{"compound": "InGaZnO₄ quenched into the amorphous state at 3 K ps⁻¹", "system": "O atom (bonded to 1 In, 1 Ga and 1 Zn; 3.10 Å from the defect) at an O vacancy (charge +2; the missing O was bonded to 2 In, 1 Ga and 1 Zn; nearest metals Zn at 2.0 Å, In at 2.4 Å, Ga at 2.6 Å, In at 2.8 Å and Zn at 3.2 Å)", "method": "LAK on r2SCAN geometries", "remark": "such values missed their lab check; a learned potential made the glass", "quadrupole coupling C_Q of ¹⁷O [MHz]": 4.91}
{"compound": "amorphous In-Ga-Zn oxide (In:Ga:Zn = 2:1:2)", "system": "O atom (bonded to 2 In and 1 Ga; 2.89 Å from the defect) at an O vacancy (charge +2; the missing O was bonded to 3 In; nearest metals In at 2.2 Å, In at 2.9 Å, In at 3.0 Å, Zn at 3.1 Å and Ga at 3.6 Å)", "method": "LAK on r2SCAN geometries", "remark": "such values missed their lab check; a learned potential made the glass", "quadrupole coupling C_Q of ¹⁷O [MHz]": 5.02}
{"compound": "amorphous indium gallium zinc oxide with an atomic ratio of In:Ga:Zn = 1:3:2", "system": "O atom (bonded to 1 In, 1 Ga and 2 Zn at 1.82 to 2.17 Å), quenched sample no. 2, free of defects", "method": "LAK on r2SCAN geometries", "remark": "such values missed their lab check; a learned potential made the glass", "quadrupole coupling C_Q of ¹⁷O [MHz]": -2.96}
{"compound": "amorphous indium gallium zinc oxide with an atomic ratio of In:Ga:Zn = 1:3:6", "system": "O atom (bonded to 2 In and 1 Zn; 2.43 Å from the defect) at an O vacancy holding one H (charge -1; as H on metal; the missing O was bonded to 2 In, 1 Ga and 1 Zn; nearest metals In at 2.0 Å, Zn at 2.0 Å, Ga at 2.5 Å, In at 2.6 Å and Zn at 3.1 Å)", "method": "HSE06 on r2SCAN geometries", "remark": "such values missed their lab check; a learned potential made the glass; the structure isn't a minimum in HSE06; metals trap two of the electrons, and in HSE06 such forms are almost never as stable as charge +1; includes a lasting rearrangement of the glass", "quadrupole coupling C_Q of ¹⁷O [MHz]": 3.55}
{"compound": "amorphous In-Ga mixed oxide with a molar In-to-Ga ratio of 1:1", "system": "O atom (bonded to 2 In and 1 Ga at 1.81 to 2.17 Å), quenched sample no. 2, free of defects", "method": "r2SCAN meta-GGA", "remark": "such values missed their lab check; a learned potential made the glass", "quadrupole coupling C_Q of ¹⁷O [MHz]": 3.95, "field-gradient asymmetry η": 0.59}
{"compound": "amorphous Ga-Zn mixed oxide with a molar Ga-to-Zn ratio of 5:1", "system": "O atom (bonded to 2 Ga and 1 Zn; to 3 Ga and 1 Zn without the defect; 2.02 Å from the defect) at interstitial H (charge -1; as a hydroxyl; nearest metals Ga at 2.4 Å, Ga at 2.6 Å, Ga at 2.6 Å, Ga at 2.8 Å and Zn at 2.8 Å)", "method": "r2SCAN meta-GGA", "remark": "such values missed their lab check; a learned potential made the glass; it may ionize in a larger cell; metals trap two of the electrons, and in HSE06 such forms are almost never as stable as charge +1; includes a lasting rearrangement of the glass", "quadrupole coupling C_Q of ¹⁷O [MHz]": 3.61, "field-gradient asymmetry η": 0.36}
{"compound": "amorphous indium gallium zinc oxide with an atomic ratio of In:Ga:Zn = 4:2:3", "system": "O atom (bonded to 2 In and 2 Zn at 1.93 to 2.24 Å), quenched sample no. 1, free of defects", "method": "HSE06 on r2SCAN geometries", "remark": "such values missed their lab check; a learned potential made the glass", "quadrupole coupling C_Q of ¹⁷O [MHz]": -2.08}
{"compound": "amorphous indium gallium zinc oxide with an atomic ratio of In:Ga:Zn = 5:1:3", "system": "O atom (bonded to 4 In; 2.70 Å from the defect) at interstitial H (charge +1; as a hydroxyl; nearest metals Zn at 2.2 Å, Ga at 2.4 Å, In at 2.5 Å, In at 2.8 Å and In at 2.9 Å)", "method": "r2SCAN meta-GGA", "remark": "such values missed their lab check; a learned potential made the glass", "quadrupole coupling C_Q of ¹⁷O [MHz]": -1.32, "field-gradient asymmetry η": 0.70}
{"compound": "amorphous Ga-Zn mixed oxide with a molar Ga-to-Zn ratio of 1:5", "system": "O atom (bonded to 4 Zn; 3.08 Å from the defect) at interstitial H (charge +1; as a hydroxyl; nearest metals Zn at 2.4 Å, Zn at 2.5 Å, Zn at 2.5 Å, Zn at 2.6 Å and Zn at 2.6 Å)", "method": "LAK on r2SCAN geometries", "remark": "such values missed their lab check; a learned potential made the glass", "quadrupole coupling C_Q of ¹⁷O [MHz]": 1.89}
{"compound": "amorphous indium gallium zinc oxide with an atomic ratio of In:Ga:Zn = 3:1:1", "system": "O atom (bonded to 2 In and 1 Ga; 2.41 Å from the defect) at interstitial H (charge -1; as a hydroxyl; nearest metals Ga at 2.3 Å, In at 2.5 Å, In at 2.5 Å, In at 2.8 Å and Ga at 2.9 Å)", "method": "LAK on r2SCAN geometries", "remark": "such values missed their lab check; a learned potential made the glass; it may ionize in a larger cell; metals trap two of the electrons, and in HSE06 such forms are almost never as stable as charge +1; includes a lasting rearrangement of the glass; the sign means little, as η is near 1", "quadrupole coupling C_Q of ¹⁷O [MHz]": -4.81}
{"compound": "amorphous In-Ga-Zn oxide (In:Ga:Zn = 2:3:1)", "system": "O atom (bonded to 1 In and 2 Ga; 3.84 Å from the defect) at interstitial H (charge +1; as a hydroxyl; nearest metals Ga at 2.4 Å, In at 2.4 Å, Zn at 2.5 Å, Ga at 2.6 Å and Ga at 2.9 Å)", "method": "HSE06 on r2SCAN geometries", "remark": "such values missed their lab check; a learned potential made the glass", "quadrupole coupling C_Q of ¹⁷O [MHz]": 4.37}
{"compound": "amorphous indium gallium zinc oxide with an atomic ratio of In:Ga:Zn = 10:1:1", "system": "O atom (bonded to 3 In; 3.56 Å from the defect) at an O vacancy holding one H (charge +1; as H on metal; the missing O was bonded to 2 In and 1 Ga; nearest metals Ga at 2.0 Å, In at 2.4 Å, In at 2.7 Å, In at 3.1 Å and In at 3.3 Å)", "method": "r2SCAN meta-GGA", "remark": "such values missed their lab check; a learned potential made the glass", "quadrupole coupling C_Q of ¹⁷O [MHz]": 4.61, "field-gradient asymmetry η": 0.60}
{"compound": "amorphous indium gallium zinc oxide with an atomic ratio of In:Ga:Zn = 1:1:4", "system": "O atom (bonded to 4 Zn; 3.06 Å from the defect) at an O vacancy holding one H (charge +1; as H on metal; the missing O was bonded to 1 In and 2 Zn; nearest metals Zn at 1.8 Å, In at 2.0 Å, Zn at 3.0 Å, Zn at 3.1 Å and Ga at 3.1 Å)", "method": "HSE06 on r2SCAN geometries", "remark": "such values missed their lab check; a learned potential made the glass", "quadrupole coupling C_Q of ¹⁷O [MHz]": 3.35}
{"compound": "amorphous In-Ga mixed oxide with a molar In-to-Ga ratio of 2:1", "system": "O atom (bonded to 2 In and 1 Ga; 3.64 Å from the defect) at an O vacancy holding two H (charge +2; as one H on metal and a hydroxyl; the missing O was bonded to 3 In and 1 Ga; nearest metals In at 2.1 Å, Ga at 2.1 Å, In at 2.4 Å, In at 2.6 Å and In at 3.3 Å)", "method": "HSE06 on r2SCAN geometries", "remark": "such values missed their lab check; a learned potential made the glass", "quadrupole coupling C_Q of ¹⁷O [MHz]": 5.39}
{"compound": "amorphous In-Ga-Zn oxide (In:Ga:Zn = 1:2:1)", "system": "O atom (bonded to 2 Ga; to 1 In and 2 Ga without the defect; 2.70 Å from the defect) at an O vacancy (charge 0; the missing O was bonded to 1 In and 2 Ga; nearest metals In at 1.6 Å, Ga at 1.7 Å, Ga at 2.1 Å, Ga at 3.5 Å and Ga at 3.7 Å)", "method": "r2SCAN meta-GGA", "remark": "such values missed their lab check; a learned potential made the glass; the sign means little, as η is near 1", "quadrupole coupling C_Q of ¹⁷O [MHz]": -4.76, "field-gradient asymmetry η": 0.92}
{"compound": "amorphous indium gallium zinc oxide with an atomic ratio of In:Ga:Zn = 2:1:1", "system": "O atom (bonded to 1 In, 1 Ga and 1 Zn; 3.36 Å from the defect) at an O vacancy holding one H (charge -1; as H on metal; the missing O was bonded to 2 In and 2 Zn; nearest metals Zn at 1.5 Å, Zn at 2.1 Å, In at 2.5 Å, In at 2.5 Å and In at 2.9 Å)", "method": "LAK on r2SCAN geometries", "remark": "such values missed their lab check; a learned potential made the glass; it may ionize in a larger cell; metals trap two of the electrons, and in HSE06 such forms are almost never as stable as charge +1; includes a lasting rearrangement of the glass", "quadrupole coupling C_Q of ¹⁷O [MHz]": 3.24}